Computed values

HSE06 at r2SCAN's lattice gives N on O's site next to Zn on Ga's site in β-Ga2O3 (C2/m) (charge +3, at a 4-fold site of Ga and a 3-fold site of O, C1 but nearly Cs symmetry, local vibrational mode: the 2nd highest of 2, an asymmetric O-N-O stretch) (remark: its lab check passed, but had no case like this; may lie within the host's longitudinal optical band) a harm. freq. of 945 cm-1. PBE0-D3(BJ)/SMD//B3LYP-D4 gives aqueous-phase scission of the silicon–nitrogen bond in SiF3-N(CH3)SiH3 (a molecular model for SiCN) by the OH⁻ ion (3 further explicit waters, etchant at 1 mol/L, an alternative to the lowest path found, associative path) (remark: this method missed its lab check; ωB97M-V's Si-N barriers are far below those from measured etch rates) a largest free energy barrier at 25 °C measured from the reactants or any preceding minimum of 46.6 kJ mol⁻¹. HSE06 gives Zn substituting for Hf near the a-HfO2/a-InGa3Zn2O8 interface (1.0 Å into the amorphous HfO2 from interface 1, at a site bonded to 5 O) (remark: one site in one model; shallow levels aren't counted) a stable charge state at the VBM of amorphous InGa3Zn2O8 of 1 e and a stable charge q with the Fermi energy at the amorphous InGa3Zn2O8 conduction-band edge of -2 e. rev-vdW-DF2 gives the band of the O-H stretch of hydrogen-bonded OH bonded to Si (one mode per cell) at the reacting site after the step O-HfCl3* + iPrOH → O-HfCl2(OiPr)* + HCl (earlier: HfCl4 binds at O-H and loses Cl as HCl) on SiO2(101) (α-cristobalite, 4.9 single silanols/nm²) (1.6 nm² cell) (remark: the product may have lower forms) a mean internuclear distance r of the bonds taking part in the stretch of 0.985 Å. r2SCAN+rVV10 gives a parallel bilayer of CdI2-type ZnCl2 on GaS in AbbA CaB stacking (sites lettered from the bottom, anions in capitals, strained to a common lattice) (remark: not checked against measurements) an E_rel vs. AbbA BcA stacking of 0.79 meV per unit cell, an interlayer distance between facing atomic planes of 3.164 Å, an out-of-plane potential difference (top minus bottom, in vacuum) of 79.6 mV, an interlayer breathing mode frequency in the rigid-layer approximation of 32.4 cm-1 and an electron transfer from the bottom layer to the top layer of -2.14 ×10¹² cm⁻². r2SCAN gives an O atom (neighbours Ga at 1.85 Å (which has 3 O), Ga at 1.89 Å (4 O), Ga at 1.90 Å (5 O); 2.15 Å from the defect) at an O vacancy holding one H (charge +1; as H on metal; the missing O was bonded to 3 Ga; nearest metals Ga at 1.7 Å, Ga at 1.9 Å, Ga at 2.4 Å, Ga at 3.6 Å and Ga at 3.8 Å) in amorphous In-Ga-Zn oxide (In:Ga:Zn = 1:4:1) (remark: not checked against measurements; a learned potential made the glass; without the cell's charged background, about 0.2 eV higher per unit of positive charge; with the core hole its sign may differ) an O 1s binding energy shift without final-state effects, relative to the O average in the defect-free film of 0.48 eV and an initial-state contribution to the O 1s binding energy shift, referenced to the same atom with no defect present of 0.72 eV. harmonic transition-state theory on optB88-vdW//rev-vdW-DF2 predicts that the reaction Ru(EtCp)2* → Ru(EtCp)* + (EtCp)* on Ru(10-15) precovered with 5.9 O per nm² (1.69 nm² cell) (remark: the same calculation in rev-vdW-DF2 missed its lab check on clean surfaces' barriers; the layer rearranges into a higher form than its reference, and a lower one may exist; an adsorbate's ring lies on the surface, and has nearly left its metal; an adsorbed state may be short-lived; the search may have missed a lower arrangement of the layer; may be too fast, as any rise to the separated fragments isn't counted) has a log10 of the forward rate coefficient in s⁻¹ at 200 °C of 8.7, a log10 of the forward rate coefficient in s⁻¹ at 300 °C of 9.5 and a log10 of the forward rate coefficient in s⁻¹ at 400 °C of 10.1. DD-PBE0 gives a molecule of O2 occupying an interstice of an amorphous InGaZnO4 network quenched at 270 kelvin per picosecond (remark: a learned potential made the glass; not checked against measurements; it may sooner change its charge at most sites; a lower hop is often missed; one hop doesn't show how mobile it is) a site-to-site standard deviation of the lowest activation energy for a single O2 hop (sites beside voids, charge 0) of 1.54 eV. PBE0-D3(BJ)/SMD//B3LYP-D4 gives aqueous Sc-O scission with H3PO4 as the etching species (ScF2(H2O)-OSc(OH)2(H2O) cluster for Sc2O3) (3 further explicit waters, etchant at 1 mol/L, an alternative to the lowest path found, a path on which the metal first binds the new group) (remark: this method missed its lab check; the metal has fewer neighbors than in many solids, so may react far more easily than its film; the metal may hold too few waters; ωB97M-V's barriers on metals are below measured ones; forms with a further bridge, which can be much lower, were left out) a largest free energy barrier at 25 °C measured from the reactants or any preceding minimum of 41.2 kJ mol⁻¹. BEEF-vdW on rev-vdW-DF2 geometries gives an ordered monolayer of the alcohol C10H5F17O (R-OH → RO* + ½ H2, R = 1H,1H,2H,2H-perfluorodecyl) on bare Mo(110) surface (3.58 molecules per nm², 1 per cell) (remark: this kind of calculation missed its lab check; such changes were mostly too negative) a change in work function after coating (Δφ) of 0.34 eV. LAK on r2SCAN geometries gives a Zn atom (bonded to 4 O; 2.44 Å from the defect) at interstitial H (charge +1; as a hydroxyl; nearest metals Zn at 2.3 Å, Zn at 2.4 Å, Zn at 2.8 Å, Zn at 2.8 Å and Zn at 2.8 Å) in amorphous In-Zn mixed oxide with a molar In-to-Zn ratio of 1:5 (remark: such values missed their lab check; a learned potential made the glass) a ⁶⁷Zn quadrupole coupling constant (C_Q) of -25.7 MHz. r2SCAN gives interstitially incorporated Ge in amorphous MoN (relaxed from the largest voids, mean over sites) (remark: not checked against measurements; a learned potential made the glass; an estimate, as the glass settled further at some sites) a heat of solution relative to bulk Ge of 1.18 eV.